Q: What does r2SCAN give for a neutral As-site vacancy (next to 3 Al and 1 Ga) in GaAl3PAs3 in P3m1 (32-atom supercell) (remark: doubtful)?
A: The net spin magnetization integrated over the cell is 0.912 μB.

Task: estimate the optB88-vdW result for a neutral Y-on-Pt antisite in CaYPt2 in P4/mmm (32-atom cell, from the pure elements) (remark: doubtful: it includes the strain energy of another functional's geometry).
Answer: defect formation energy 3.12 eV